DFT results

| Compound | Space group | Case | Theory | Result |
|---|---|---|---|---|
| NbSn3S8 | P-6m2 | on the lattice of NbMo3S8 | DFT (PBE) | density of states N(E) averaged over approximately E$_F$ ± 0.4 eV 0.416 states/eV per atom |
| La$_2$TiScO$_6$ | R-3, no. 148 | - | DFT (PBE) | volume per atom 13.0 Å3/atom |